Simulation summary

| crystal | case | functional | remark | log10(R_Ru(0001)/R_Ta2O5) for uptake at 250 °C | log10(R_Ru(0001)/R_Ta2O5) for uptake at 350 °C |
|---|---|---|---|---|---|
| bare Ru(0001) versus amorphous Ta2O5 with 4.7 OH per nm² | initial uptake of (2,4-dimethylpentadienyl)(ethylcyclopentadienyl)ruthenium with no inhibitor, precursor at 10 Pa | transition-state theory on rev-vdW-DF2//r2SCAN+rVV10 (no better than guessing on published processes) | this method missed its lab check on sticking probabilities; first steps on ideal surfaces, not a film's selectivity; one patch of a glass that a learned potential made; the slab has a lower form; this approach missed its lab check on selectivity; uptake on Ru(0001) may be too high; uptake on Ta2O5 may be too low | 9.3 | 7.6 |